formula, symmetry, method, band gap Eg including spin-orbit coupling (r2SCAN) [eV]
C₇H₈N₂O₂, #2, r2SCAN+SOC, 2.59
RbTlCaCl6, P312, r2SCAN+SOC, 2.95
C₁₄H₁₈I₂N₂P₂, #4, r2SCAN+SOC, 2.05
LiAgCl2, P-4m2, r2SCAN+SOC, 2.97
CaLaAgS₃, #62, r2SCAN+SOC, 2.08
Ba₄SiAs₄, #218, r2SCAN+SOC, 1.23
K₄GaCl₅, #87, r2SCAN+SOC, 3.87
CuCNH₂S₂, #19, r2SCAN+SOC, 1.79
LaAgCdAs2, P3m1, r2SCAN+SOC, 0.79
Zn₂Sc₂O₅, #160, r2SCAN+SOC, 3.02
Rb₂LiBiCl₆, #225, r2SCAN+SOC, 2.90
Cu₂C₄N₂H₄SI₂, #2, r2SCAN+SOC, 1.01
C5H6ClN3O, P21/c, r2SCAN+SOC, 3.62
Rb₆SeBr₂Cl₂, #12, r2SCAN+SOC, 1.94
Mo₂CrSi₆, #21, r2SCAN+SOC, 0.22
Rb₂LiBP₂, #12, r2SCAN+SOC, 2.01
CsNa₂SbS₄, #121, r2SCAN+SOC, 2.78
FrAgGeO3, C2/m, r2SCAN+SOC, 2.16
C₂H₂N₆, #14, r2SCAN+SOC, 3.62
K₃LiMg₂Cl₈, #164, r2SCAN+SOC, 5.69
C₃H₆N₄O₅, #14, r2SCAN+SOC, 3.94
CsK3Na2As2, P3m1, r2SCAN+SOC, 0.58
parahilgardite (Ca₂B₅O₉Cl·H₂O), -, r2SCAN+SOC, 5.95
Sr₃SbAs, #14, r2SCAN+SOC, 0.95